Q: What does rev-vdW-DF2 give for W2MoVTe8 (P3m1) (+0.75% biaxial strain in the (0001) plane)?
A: The atomic volume is 25.6 Å³/atom.

Task: estimate the GGA-PBEsol result for Sn₂CSi₅ (Cmm2, no. 35).
Answer: atomic volume 20.2 Å³/atom